An O atom (bonded to 3 In and 1 Ga; to 2 In and 1 Ga without the defect; 3.55 Å from the defect) at an O vacancy holding one H (charge -1; as H on metal; the missing O was bonded to 2 In and 2 Zn; nearest metals Zn at 1.9 Å, In at 2.0 Å, In at 2.5 Å, Zn at 2.8 Å and In at 3.5 Å) in amorphous InGaZnO4 generated with a cooling rate of 270 K/ps was studied in DFT-r2SCAN (remark: such values missed their lab check; a learned potential made the glass; metals trap two of the electrons, and in HSE06 such forms are almost never as stable as charge +1; includes a lasting rearrangement of the glass; the sign means little, as η is near 1), where its ¹⁷O quadrupolar coupling constant C_Q equals -3.47 MHz and its quadrupole asymmetry parameter η equals 0.93.